Computed values

r2SCAN run on amorphous Zn45Ge30W20In5 oxide (remark: a learned potential made the glass) finished: static dielectric constant = 11.3